With LAK on r2SCAN geometries, we obtain for Si-substituted InN (P63mc, In-site dopant fraction 1.39%, dopant density 4.5×10²⁰ cm⁻³) (periodic dopants in charge state q = 0, undoped lattice parameters from r2SCAN, w/o SOC) (remark: not checked against measurements) a calculated band gap of the pristine host of 0.345 eV.